With the study of a defect in HSE06 (with r2SCAN's lattice and size correction), we obtain for Tc on Ho's site in KHoO2 [R-3m] (remark: 4f levels left out) a donor level below the CBM (HSE06) of 1.90 eV, an acceptor transition level of the defect above the valence band maximum (HSE06) of 4.48 eV and a depth of the deepest CTL from the closest band edge (HSE06 hybrid functional) of 1.90 eV.
With the study of a defect in HSE06 (with r2SCAN's lattice and size correction), we obtain for Bi on Hf's site in CaHf(BO3)2 [R-3] a donor level below the CBM (HSE06) of 4.74 eV, an acceptor transition level of the defect above the valence band maximum (HSE06) of 2.27 eV and a depth of the deepest CTL from the closest band edge (HSE06 hybrid functional) of 2.27 eV.
With the study of a defect in HSE06 (with r2SCAN's lattice and size correction), we obtain for interstitial Br in β-Al2TiO5 [Cmcm] a donor level below the CBM (HSE06) of 2.27 eV, an acceptor transition level of the defect above the valence band maximum (HSE06) of 2.57 eV and a depth of the deepest CTL from the closest band edge (HSE06 hybrid functional) of 2.27 eV.
With the study of a defect in HSE06 (with r2SCAN's lattice and size correction), we obtain for Ru on La's site in cubic La2O3 [Ia-3] a donor level below the CBM (HSE06) of 2.92 eV, an acceptor transition level of the defect above the valence band maximum (HSE06) of 3.45 eV and a depth of the deepest CTL from the closest band edge (HSE06 hybrid functional) of 2.02 eV.
With a hydrogen-like model (on r2SCAN's band mass), we obtain for the Ga_Be defect in monoclinic Sn2Be2AsP3 [#5] (remark: a hydrogen-like estimate) a donor level below the CBM (HSE06) of 0.03 eV and a depth of the deepest CTL from the closest band edge (HSE06 hybrid functional) of 0.03 eV.
With the study of a defect in HSE06 (with r2SCAN's lattice and size correction), we obtain for the N_i defect in β-cadmium diphosphide a donor level below the CBM (HSE06) of 1.41 eV, an acceptor transition level of the defect above the valence band maximum (HSE06) of 1.07 eV and a depth of the deepest CTL from the closest band edge (HSE06 hybrid functional) of 1.07 eV.
Calculations on Al on Ge's site in Ge8Se7S [P-1] with the study of a defect in HSE06 (with r2SCAN+rVV10's lattice and size correction) yield a donor level below the CBM (HSE06) of 0.69 eV, an acceptor transition level of the defect above the valence band maximum (HSE06) of 0.74 eV and a depth of the deepest CTL from the closest band edge (HSE06 hybrid functional) of 0.69 eV.
Calculations on the Mo_V defect in triclinic V8BaO21 [#2] with the study of a defect in HSE06 (with r2SCAN's lattice and size correction) yield a donor level below the CBM (HSE06) of 0.60 eV and a depth of the deepest CTL from the closest band edge (HSE06 hybrid functional) of 0.60 eV.
Calculations on Cl on O's site in LaAl3O6 [C2/c] with the study of a defect in HSE06 (with r2SCAN's lattice and size correction) yield a donor level below the CBM (HSE06) of 0.86 eV, an acceptor transition level of the defect above the valence band maximum (HSE06) of 4.85 eV and a depth of the deepest CTL from the closest band edge (HSE06 hybrid functional) of 0.86 eV.
With the study of a defect in HSE06 (with r2SCAN's lattice and size correction), we obtain for N on O's site in wurtzite BeO [P63mc] a donor level below the CBM (HSE06) of 8.30 eV, an acceptor transition level of the defect above the valence band maximum (HSE06) of 2.71 eV and a depth of the deepest CTL from the closest band edge (HSE06 hybrid functional) of 2.71 eV.
Calculations on the Cu_Zn defect in monoclinic Mo2ZnO7 [#4] with the study of a defect in HSE06 (with r2SCAN's lattice and size correction) yield a donor level below the CBM (HSE06) of 4.40 eV, an acceptor transition level of the defect above the valence band maximum (HSE06) of 3.89 eV and a depth of the deepest CTL from the closest band edge (HSE06 hybrid functional) of 1.18 eV.
With a hydrogen-like model (on r2SCAN+rVV10's band mass), we obtain for the Se_P defect in zincblende indium phosphide (remark: a hydrogen-like estimate) a donor level below the CBM (HSE06) of 0.01 eV and a depth of the deepest CTL from the closest band edge (HSE06 hybrid functional) of 0.01 eV.
With the study of a defect in HSE06 (with r2SCAN's lattice and size correction), we obtain for vanadium replacing zirconium in triclinic ordered Hf0.75Zr0.25O2 [#1] a donor level below the CBM (HSE06) of 4.15 eV, an acceptor transition level of the defect above the valence band maximum (HSE06) of 2.37 eV and a depth of the deepest CTL from the closest band edge (HSE06 hybrid functional) of 2.37 eV.
Calculations on Mo on Zn's site in ZnBeTe2 [P-4m2] with the study of a defect in HSE06 (with r2SCAN+rVV10's lattice and size correction) yield a donor level below the CBM (HSE06) of 1.24 eV, an acceptor transition level of the defect above the valence band maximum (HSE06) of 1.93 eV and a depth of the deepest CTL from the closest band edge (HSE06 hybrid functional) of 1.24 eV.
With the study of a defect in HSE06 (with r2SCAN+rVV10's lattice and size correction), we obtain for the V_Se defect in monoclinic As2SeS2 [#14] a donor level below the CBM (HSE06) of 1.13 eV, an acceptor transition level of the defect above the valence band maximum (HSE06) of 1.47 eV and a depth of the deepest CTL from the closest band edge (HSE06 hybrid functional) of 0.71 eV.
Calculations on the Ru_W defect in hexagonal tungsten diselenide [#194] with the study of a defect in HSE06 (with r2SCAN+rVV10's lattice and size correction) yield a donor level below the CBM (HSE06) of 1.05 eV, an acceptor transition level of the defect above the valence band maximum (HSE06) of 1.38 eV and a depth of the deepest CTL from the closest band edge (HSE06 hybrid functional) of 0.47 eV.
Calculations on the Zn_i defect in sulphotsumoite (Bi3Te2S) with a hydrogen-like model (on r2SCAN+rVV10's band mass) (remark: a hydrogen-like estimate) yield a donor level below the CBM (HSE06) of 0.00 eV and a depth of the deepest CTL from the closest band edge (HSE06 hybrid functional) of 0.00 eV.
With the study of a defect in HSE06 (with r2SCAN's lattice and size correction), we obtain for the K_Sr defect in orthorhombic Ti2SrO5 [#63] a donor level below the CBM (HSE06) of 2.71 eV, an acceptor transition level of the defect above the valence band maximum (HSE06) of 1.25 eV and a depth of the deepest CTL from the closest band edge (HSE06 hybrid functional) of 1.25 eV.
With a hydrogen-like model (on r2SCAN's band mass), we obtain for Sn on Sc's site in ScGa7N8 [Cm] (remark: a hydrogen-like estimate) a donor level below the CBM (HSE06) of 0.03 eV and a depth of the deepest CTL from the closest band edge (HSE06 hybrid functional) of 0.03 eV.
With a hydrogen-like model (on r2SCAN+rVV10's band mass), we obtain for the Y_Sr defect in monoclinic Bi2SrO4 [#12] (remark: a hydrogen-like estimate) a donor level below the CBM (HSE06) of 0.03 eV and a depth of the deepest CTL from the closest band edge (HSE06 hybrid functional) of 0.03 eV.
Calculations on the Mg_Bi defect in orthorhombic bismuth oxysulfide [#58] with the study of a defect in HSE06 (with r2SCAN's lattice and size correction) yield a donor level below the CBM (HSE06) of 0.59 eV, an acceptor transition level of the defect above the valence band maximum (HSE06) of 1.05 eV and a depth of the deepest CTL from the closest band edge (HSE06 hybrid functional) of 0.59 eV.
Calculations on the Ga_Cd defect in tetragonal Cd2OS [#122] with a hydrogen-like model (on r2SCAN's band mass) (remark: a hydrogen-like estimate) yield a donor level below the CBM (HSE06) of 0.01 eV and a depth of the deepest CTL from the closest band edge (HSE06 hybrid functional) of 0.01 eV.
With the study of a defect in HSE06 (with r2SCAN+rVV10's lattice and size correction), we obtain for the P_S defect in monoclinic calcium thiocyanate [#15] a donor level below the CBM (HSE06) of 3.32 eV, an acceptor transition level of the defect above the valence band maximum (HSE06) of 2.25 eV and a depth of the deepest CTL from the closest band edge (HSE06 hybrid functional) of 2.25 eV.
With the study of a defect in HSE06 (with r2SCAN+rVV10's lattice and size correction), we obtain for Bi on Sb's site in Bi3SbTe6 [P21/m] a donor level below the CBM (HSE06) of 0.94 eV and a depth of the deepest CTL from the closest band edge (HSE06 hybrid functional) of 0.02 eV.
With the study of a defect in HSE06 (with r2SCAN's lattice and size correction), we obtain for the Hf_Y defect in monoclinic MoY2O6 a donor level below the CBM (HSE06) of 0.71 eV and a depth of the deepest CTL from the closest band edge (HSE06 hybrid functional) of 0.71 eV.
Calculations on vanadium replacing strontium in monoclinic HfSrGeO5 [#15] with the study of a defect in HSE06 (with r2SCAN's lattice and size correction) yield a donor level below the CBM (HSE06) of 2.66 eV, an acceptor transition level of the defect above the valence band maximum (HSE06) of 4.83 eV and a depth of the deepest CTL from the closest band edge (HSE06 hybrid functional) of 2.66 eV.
Calculations on the Si_Bi defect in rhombohedral bismuth telluride [#166] with the study of a defect in HSE06 (with r2SCAN+rVV10's lattice and size correction) yield a donor level below the CBM (HSE06) of 0.57 eV, an acceptor transition level of the defect above the valence band maximum (HSE06) of 0.30 eV and a depth of the deepest CTL from the closest band edge (HSE06 hybrid functional) of 0.30 eV.
Calculations on Al on Zn's site in Zn2SnGeAs4 [I-4] with a hydrogen-like model (on r2SCAN's band mass) (remark: a hydrogen-like estimate) yield a donor level below the CBM (HSE06) of 0.00 eV and a depth of the deepest CTL from the closest band edge (HSE06 hybrid functional) of 0.00 eV.
With the study of a defect in HSE06 (with r2SCAN's lattice and size correction), we obtain for the Na_i defect in monoclinic MoCa2O5 [#5] a donor level below the CBM (HSE06) of 0.80 eV and a depth of the deepest CTL from the closest band edge (HSE06 hybrid functional) of 0.80 eV.
With the study of a defect in HSE06 (with r2SCAN+rVV10's lattice and size correction), we obtain for the Ru_Ga defect in tetragonal SnGa2CdAs4 [#121] a donor level below the CBM (HSE06) of 0.15 eV and a depth of the deepest CTL from the closest band edge (HSE06 hybrid functional) of 0.15 eV.
With the study of a defect in HSE06 (with r2SCAN's lattice and size correction), we obtain for the Te_Ti defect in triclinic barium hexatitanate [#2] a donor level below the CBM (HSE06) of 1.30 eV and a depth of the deepest CTL from the closest band edge (HSE06 hybrid functional) of 1.30 eV.
With the study of a defect in HSE06 (with r2SCAN+rVV10's lattice and size correction), we obtain for the Ge_Au defect in orthorhombic gold(II) sulfate [#61] a donor level below the CBM (HSE06) of 0.57 eV, an acceptor transition level of the defect above the valence band maximum (HSE06) of 2.68 eV and a depth of the deepest CTL from the closest band edge (HSE06 hybrid functional) of 0.57 eV.